First-principles data

LAK with a full core hole on r²SCAN geometries run on low-density amorphous InGaZnO4 (5.53 g/cm³), O atom (neighbours Ga at 1.77 Å (which has 3 O), In at 2.18 Å (5 O), In at 2.21 Å (5 O); 2.66 Å from the defect) at an O vacancy (charge +2; the missing O was bonded to 1 In, 1 Ga and 2 Zn; nearest metals Ga at 2.4 Å, In at 2.5 Å, Zn at 2.5 Å, Zn at 2.8 Å and Ga at 3.2 Å), 1 eV broadening, energies calibrated against the measured ZnO peak (remark: not checked against measurements; a learned potential made the glass) finished: O K-edge XAS peak cross-section (1st of 4 peaks) = 1.01 Mb, σ_abs at O K-edge peak 2 of 4 = 0.77 Mb, maximum cross-section of the 3rd of 4 peaks in the O K-edge absorption spectrum = 0.59 Mb, O K-edge XAS peak cross-section (peak 4 of 4) = 0.38 Mb